DFT results

compound	symmetry	system	method	remark	result
gaseous Zn(iBu)⁺	-	singlet, cation of: isobutylzinc	ωB97X-D3(BJ)	-	Zn-C distance (center to ligand) 2.008 Å
a-InGaZnO₄ model prepared by cooling at 270 K/ps	-	Zn atom (neighbours O at 1.89, 1.90, 2.02 and 2.10 Å; nearest metal Ga at 2.73 Å; 2.56 Å from the defect) at interstitial H (charge +1; as a hydroxyl; nearest metals Ga at 2.4 Å, Zn at 2.4 Å, Zn at 2.6 Å, Zn at 2.9 Å and Zn at 3.2 Å)	HSE06 ΔSCF on r²SCAN geometries	not checked against measurements; a learned potential made the glass; without the cell's charged background, about 0.2 eV higher per unit of positive charge	core-level Zn 2p binding-energy shift (relative to its element's mean in the defect-free film) 0.24 eV
short-circuited WN(0001)/Pca2_1-Hf₀.₅Zr₀.₅O₂(111)/WN(0001) heterostructure with each electrode terminated by its W plane	-	6 cation planes thick, ordered alloy, NiAs-type WN strained to fit the film, abrupt single-domain model, polarization counted from cubic fluorite, planes counted from the interface that the polarization points away from	r²SCAN+rVV10	not checked against measurements	mean cation Bader charge in cation plane 1 2.52 e; mean cation Bader charge in cation plane 2 2.67 e; mean cation Bader charge in cation plane 3 2.67 e; mean cation Bader charge in cation plane 4 2.67 e; mean cation Bader charge in cation plane 5 2.67 e; mean cation Bader charge in cation plane 6 2.41 e
the reactant complex of the gas-phase reaction C6H5NH2 + SiF(OSiH3)3 → HF + Si(OSiH3)3(NHC6H5)	-	singlet; second reactant: a molecular model of a fluoride; surface modeled: silica	ωB97M-V//ωB97X-D3(BJ)	not checked against measurements	enthalpy at 298 K relative to the separated reactants -34.0 kJ/mol
monoclinic hafnium oxide	P2₁/c, No. 14	defect pair of oxygen-site carbon and hafnium-site strontium (CO–SrHf), charge +2, at a 3-fold site of O, C1 symmetry, local vibrational mode: the highest of 3, mainly a stretch of O-C	HSE06 at r²SCAN's lattice	its lab check passed, but had no case like this	harmonic wavenumber 1364 cm-1
model 2 of an amorphous SiO₂ film on amorphous InGaZnO₄	-	Mg on Ga's site with added H (charge 0; 4.3 Å into the amorphous InGaZnO4 from the interface; nearest its centre are O at 1.1 Å, H at 1.5 Å and Mg at 1.5 Å) in a stack	PBEsol on HSE06 geometries	atoms' shifts narrowly missed their lab check; one small model of the interface	initial-state O 1s binding-energy shift caused by the defect (one atom 3.0 Å from the defect's centre) 0.00 eV; initial-state Zn 2p binding-energy shift caused by the defect (one atom 3.0 Å from the defect's centre) 0.25 eV; initial-state O 1s binding-energy shift caused by the defect (one atom 3.2 Å from the defect's centre, the lower in value of 2 sorts there) -0.44 eV; initial-state O 1s binding-energy shift caused by the defect (one atom 3.2 Å from the defect's centre, the higher in value of 2 sorts there) -0.13 eV; initial-state O 1s binding-energy shift caused by the defect (one atom 3.5 Å from the defect's centre) -0.33 eV; initial-state In 3d binding-energy shift caused by the defect (one atom 3.5 Å from the defect's centre) 0.28 eV
Li2BaMg2Ge2	R-3m	r2SCAN structure	PBEsol + Boltzmann transport with a constant mean free path	the same calculation in r2SCAN missed its lab check	apparent carrier density from the size of the mean Hall coefficient at 295 K 0.501 ×10²² cm⁻³; Hall mobility at 295 K per nm of mean free path 1.39 cm²/(V s)
elementary step SiH₃N(C(CH₃)(NCH₃))(CH₃)* → SiH₂N(C(CH₃)(NCH₃))(CH₃)* + H* on the (111) surface of iridium	-	-	RPBE//rev-vdW-DF2	it probably has a faster way to split; no saddle, as the path falls straight to the products; a reactant or product has no intact minimum; further bonds break past the saddle	energy of the proposed path's top relative to the gas-phase reactant -1.42 eV
nitrided SiO₂ on the 4H-SiC{0001} faces	-	added O atom (bonded to 1 C at 1.43 Å and 1 Si at 1.73 Å with an angle of 123°; 0.6 Å into the amorphous SiO2 from the interface at the C face (000-1) of 4H-SiC) at interstitial O (charge -2; 0.6 Å into the amorphous SiO2 from the interface at the C face (000-1) of 4H-SiC) in a stack	HSE06 ΔSCF	atoms' shifts narrowly missed their lab check; one small model of the interface; a lower structure may be missing	core-level O 1s binding-energy shift (relative to the mean line inside the amorphous SiO2 without the defect) -2.55 eV
antipolar Pbca HfO₂ co-doped with 6.25% Al and 3.12% Si on the cation sublattice and charge-compensated by 1.56% vacancies on the O sublattice	-	0 GPa, Hf₂₉Al₂SiO₆₃ quasirandom supercell, single configuration	HSE06 on r²SCAN+rVV10 geometries	not checked against measurements	calculated band gap (counting any defect levels) 5.67 eV
decomposition of surface-bound WHBr to surface-bound WH and bromine adatom on W(110)	-	-	r²SCAN+rVV10//rev-vdW-DF2	the same calculation in rev-vdW-DF2 missed its lab check	activation barrier from the adsorbed reactant 0.42 eV
reaction LaBr₂(NH₂)(g) + e⁻ → LaBr₂(g) + NH₂⁺(g) + 2e⁻	-	-	CCSD(T)//ωB97X-D3(BJ)	not checked against measurements	thermochemical threshold energy at 0 K 15.40 eV
a-InGaZnO (In:Ga:Zn = 1:3:2)	-	Ga atom (bonded to 5 O; to 6 O without the defect; 3.88 Å from the defect) at interstitial H (charge -1; as a hydroxyl; nearest metals Ga at 2.4 Å, Zn at 2.7 Å, Ga at 2.9 Å, In at 3.1 Å and In at 3.2 Å)	r²SCAN	such values missed their lab check; a learned potential made the glass; metals trap two of the electrons, and in HSE06 such forms are almost never as stable as charge +1; includes a lasting rearrangement of the glass	quadrupole coupling C_Q of ⁷¹Ga 16.0 MHz; field-gradient asymmetry η 0.69
MnP-type NiSi	Pnma	Pd on Ni's site next to a vacancy of Ni, in the lowest form on its migration path	GGA-PBEsol	a rival form or path lies close; not checked against measurements	relaxation volume 1.0 Å³
CH₃CH(CH₂)NCHCNCCH₂* → CH₃CH(CH₂)NCHCNC* + CH₂* over Ni-terminated δ-Ni₂Si (100) (b < a < c)	-	-	rev-vdW-DF2	-	C-C distance in the transition state (breaking bond) 2.10 Å; magnitude of the transition state's imaginary frequency (rigid slab) 259 cm-1; net Bader charge on the adsorbate in the transition state -1.98 e; zero-point correction to the forward barrier -0.08 eV
a-Ga-Zn-O (cation ratio Ga:Zn = 1:5)	-	Zn atom (bonded to 4 O; 3.22 Å from the defect) at an O vacancy (charge 0; the missing O was bonded to 1 Ga and 2 Zn; nearest metals Ga at 1.6 Å, Zn at 1.6 Å, Zn at 1.7 Å, Zn at 3.2 Å and Ga at 3.3 Å)	LAK on r²SCAN geometries	such values missed their lab check; a learned potential made the glass	quadrupole coupling C_Q of ⁶⁷Zn 28.4 MHz